Calculated properties

Q: What does vdW-DF give for AlAs2Sc (R-3m, no. 166)?
A: The mean density of states in a window of roughly ±0.4 eV centred on EF is 0.192 states/eV per atom.

Task: estimate the DFT-PBEsol result for a bcc Ta(110) slab (9.3 Å film).
Answer: mean density of states in a window of roughly ±0.2 eV centred on EF 1.295 states/eV per atom

Q: What does DFT-PBEsol give for CoNi4 (C2/m, no. 12)?
A: The computed band gap is 0.00 eV.

Task: estimate the DFT-PBE result for the (001) surface of Ag2Al3 (C2/m) (5.0 Å film).
Answer: mean distance to the closest neighbouring atom 2.680 angstrom, slab thickness d between the centres of the outermost atoms 3.380 angstrom and minimum nearest-neighbour distance 2.666 angstrom

Q: What does DFT-PBE give for neutral interstitial Al in Al2InO6Sc (P-3m1, no. 164) (30-atom cell, from the pure elements) (remark: doubtful: it includes the strain energy of another functional's geometry)?
A: The defect formation enthalpy ΔHf is 6.73 eV.

Task: estimate the revPBE result for a GeSiW(010) slab (Pmmn, no. 59) (8.1 Å film).
Answer: mean density of states in a window of roughly ±0.2 eV centred on EF 0.693 states/eV per atom

Task: estimate the DFT-PBE result for an ordered Mg0.75Zn0.25O(11-20) slab (P3m1, no. 156) (8.2 Å film).
Answer: surface energy σ 1.21 J m⁻²

Q: What does DFT (r2SCAN) give for substitutional Cu on the Ni site in F4K2Ni (I4/mmm, no. 139) (1 in 4) (remark: doubtful: it includes the strain energy of another functional's geometry)?
A: The substitutional energy is 1.42 eV.

Task: estimate the DFT-PBE result for a 2D sheet of CdI2-type PtSe2 (3 layers) (remark: doubtful).
Answer: mean density of states in a window of roughly ±0.2 eV centred on EF 0.170 states/eV per atom

Q: What does PET-MAD-S 1.6+D3(BJ) (machine-learned potential) give for GeN4Sn2 (P2_1/m, no. 11)?
A: The longitudinal wave speed cL in a polycrystal is 5.813 km/s, the transverse elastic wave velocity in the polycrystal is 2.660 km/s and the Debye temperature from elastic constants is 360.9 K.

Q: What does DFT-PBEsol give for neutral Te on the Pb site (next to 2 S and 4 Te) in ordered PbTe0.5S0.5 (P4/mmm, no. 123) (32-atom cell) (remark: doubtful: the moment doesn't fit the electron count, so bands are partly filled on this k-mesh)?
A: The total spin magnetic moment of the cell is 0.520 μ_B and the largest atomic spin magnetic moment is 0.110 μ_B.

Task: estimate the DFT-PBEsol result for the (110) surface of Heusler MnNi2Sb (Fm-3m) (8.4 Å film).
Answer: surface energy σ 1.17 J m⁻²